Calculated properties

[MS-PBEl] SiSn (P63mc), +1% biaxial strain in the (0001) plane: energy relative to the unstrained cell = 3.043 meV/atom, mean in-plane stress, positive in tension = 1.411 GPa
[PET-MAD-S 1.6 (machine-learned potential)] ScCuSi (P6₃/mmc, No. 194), +0.8% (0001) biaxial strain: energy relative to the unstrained cell = 1.348 meV/atom, mean in-plane stress, positive in tension = 1.698 GPa
[r2SCAN+rVV10] chalcostibite CuSbS2 (Pnma), -0.5% uniaxial strain along [001]: energy relative to the unstrained cell = 0.098 meV/atom, uniaxial stress, positive in tension = -0.312 GPa
[BEEF-vdW] SnSb2Te4 (R-3m), -2.4% biaxial strain in the (0001) plane: energy relative to the unstrained cell = 7.976 meV/atom, mean in-plane stress, positive in tension = -1.573 GPa
[PBEsol] CsRbV₂N₄ (F-43m, No. 216), uniaxially strained by +2% along [110], zero transverse strain: energy relative to the unstrained cell = 3.750 meV/atom, uniaxial stress, positive in tension = 3.384 GPa
[rev-vdW-DF2] TiSiC₂ (R3m, No. 160), +2% (0001) biaxial strain, out-of-plane dimension fixed: energy relative to the unstrained cell = 12.39 meV/atom, mean in-plane stress, positive in tension = 8.207 GPa
[PBEsol+D3(BJ)] InAlO₃ (R3m, No. 160), uniaxial [11-20] strain of +0.5%: energy relative to the unstrained cell = 0.166 meV/atom, uniaxial stress, positive in tension = 0.961 GPa
[PBEsol] In₃Ga₅P₂As₆ (R3m, No. 160), +1.6% (0001) biaxial strain, out-of-plane dimension fixed: energy relative to the unstrained cell = 5.737 meV/atom, mean in-plane stress, positive in tension = 2.306 GPa
[r2SCAN+SOC] Ba₂ScO₃F (P4/nmm, No. 129), uniaxially strained by -2.4% along [001], zero transverse strain: energy relative to the unstrained cell = 4.381 meV/atom, uniaxial stress, positive in tension = -3.662 GPa
[r2SCAN] Mg₃TaN₃ (Cmcm, No. 63), +2% (100) biaxial strain, out-of-plane dimension fixed: energy relative to the unstrained cell = 6.199 meV/atom, mean in-plane stress, positive in tension = 3.362 GPa
[PBEsol] GaAl2N3 (Immm), +1.5% biaxial strain in the (010) plane, other dimensions held: energy relative to the unstrained cell = 6.277 meV/atom, mean in-plane stress, positive in tension = 7.946 GPa
[GFN1-xTB (tight binding)] GeSi10C (P3m1), +0.75% biaxial strain in the (11-20) plane: energy relative to the unstrained cell = -0.077 meV/atom, mean in-plane stress, positive in tension = 0.300 GPa